Compound; Symmetry; Case; Theory; Remark; Surface energy [J/m2]
ZrCo4Al; F-43m; (311) surface; r2SCAN meta-GGA; -; 2.27
Sb5Se5S2; C2/m; (201) face; r2SCAN meta-GGA; -; 0.09
intermetallic LaPtAl3; I4mm; (110) face; r2SCAN meta-GGA; -; 1.42
hafnium titanium nitride (Hf2TiN); C222_1; (110) face; r2SCAN meta-GGA; -; 2.26
tantalum gallium silicide (Ta4GaSi); P4/mcc; (211) face; r2SCAN meta-GGA; -; 2.65
scandium telluride (Sc5Te2); Cmcm; (010) face; r2SCAN+rVV10; -; 1.13
Te2Se; P6_3mc; (0001) face; r2SCAN+rVV10; -; 0.19
Mg2Zn3SeS4; Cm; (71-2) surface; r2SCAN meta-GGA; -; 0.56
tantalum iridium arsenide (TaIr8As23); Pm; (100) face; r2SCAN meta-GGA; may be polar; 1.16
Ba2CuO2Br; R-3m; (10-17) face; r2SCAN+rVV10; -; 0.55
Pb23MgO24; Amm2; (010) surface; r2SCAN+rVV10; -; 0.69
intermetallic Ba2CaPt4Bi4; Immm; (001) face; r2SCAN meta-GGA; -; 0.67